Computed values

- zinc telluride (ZnTe) [F-43m, #216], In_Zn defect, μi = μi(pure element) for every species: DFT-HSE06 (remark: not checked against measurements) formation energy with Fermi level in mid gap 0.90 eV, most stable charge with Fermi level in mid gap 1 e, formation energy with Fermi level at valence band top (charge +1) -0.26 eV, formation energy with Fermi level at valence band top (charge -1) 3.65 eV
- gaseous SiF3I, name: trifluoroiodosilane: ωB97M-V without VV10//ωB97X-D3(BJ) dipole moment 1.22 D